r2SCAN meta-GGA gives Zr substituting for Sc in Sc2NbSi2 (P4/mbm) (1 in 12) a lattice parameter a of 6.892 angstrom, a lattice constant c of 3.775 angstrom, an average distance from the impurity site to the 6 nearest atoms of 2.795 angstrom and a volumetric strain based on volume per atom of -0.099 %. DFT (PBEsol) gives Ni_Co in Co2 O4 Zn1 (I4₁/amd, #141) (1 in 8) a lattice parameter a of 5.692 angstrom, a lattice constant c of 8.079 angstrom, an average distance from the impurity site to the 6 nearest atoms of 1.948 angstrom and a volumetric strain based on volume per atom of 0.596 %. r2SCAN meta-GGA gives Ga_Al in Al1 Pt5 Si1 (P4/mmm, #123) (1 in 4) a lattice parameter a of 3.910 angstrom, a lattice constant c of 6.910 angstrom, an average distance from the impurity site to the 12 nearest atoms of 2.787 angstrom and a volumetric strain based on volume per atom of 0.204 %. r2SCAN meta-GGA gives In2AlN3 (P3m1) a lattice parameter a of 3.390 angstrom and a lattice constant c of 16.69 angstrom. r2SCAN meta-GGA gives As2 S2 Ti7 (Imm2, #44) a lattice parameter a of 3.359 angstrom, a b of 12.97 angstrom and a lattice constant c of 7.732 angstrom. r2SCAN meta-GGA predicts that TiMnFeCo (F-43m) (remark: doubtful) has a lattice parameter a of 5.855 angstrom, a ρ_calc of 7.202 g/cm³, a mean nearest-neighbour (NN) spacing of 2.535 angstrom and a shortest interatomic distance of 2.535 angstrom. r2SCAN meta-GGA predicts that Ca_Hf in cotunnite HfO₂ (Pnma, #62) (1 in 16) has a lattice parameter a of 5.570 angstrom, a b of 3.327 angstrom, a lattice constant c of 6.498 angstrom, an average distance from the impurity site to the 9 nearest atoms of 2.396 angstrom and a volumetric strain based on volume per atom of 1.297 %. r2SCAN meta-GGA gives Ni_Si (site 5 of 5) in C1 Si1 (P3m1, #156) (1 in 35) a lattice parameter a of 3.079 angstrom, a lattice constant c of 12.62 angstrom, an average distance from the impurity site to the 4 nearest atoms of 1.953 angstrom and a volumetric strain based on volume per atom of 0.229 %. Experiment gives C1 Fe3 Sn1 (Pm-3m) a = 3.85 Å (fcc ordered ternary carbide, X-ray diffraction). r2SCAN meta-GGA predicts that C1 Fe3 Sn1 (Pm3̄m, #221) has a lattice parameter a of 3.794 angstrom. HSE06 hybrid DFT predicts that Mg2 Se3 Te3 Zn4 (Cm, #8) has a lattice parameter a of 15.77 angstrom, a b of 4.251 angstrom and a lattice constant c of 10.14 angstrom. Experiment gives HfTe2 (P-3m1) a = 3.95, c = 6.66 Å (hexagonal). r2SCAN+D3(BJ) gives 1T-HfTe2 (P-3m1) a lattice parameter a of 3.967 angstrom and a lattice constant c of 6.757 angstrom. r2SCAN meta-GGA gives Sr3Mg2Au4Ga2 (P-3m1) a lattice parameter a of 4.501 angstrom and a lattice constant c of 16.09 angstrom.